Calculated properties

| crystal | symmetry | functional | volume [Å³ per atom] |
|---|---|---|---|
| CuGe | P63/mmc | r2SCAN | 15.2 |